Calculated properties

compound & symmetry & method & result \\
\hline
Al2Si2O7 & C2/m & vdW-DF-cx & hole effective mass (harmonic mean over directions) 2.173 m_0 \\
monoclinic Cs2PbZn2Se4 & C2/m, no. 12 & DFT (PBEsol) & hole effective mass (harmonic mean over directions) 1.012 m_0; shear modulus (VRH average) 16.05 GPa; Young's modulus (Voigt–Reuss–Hill average) 40.24 GPa; isotropic Poisson ratio (VRH) 0.253; vL (polycrystal) 2.916 km/s \\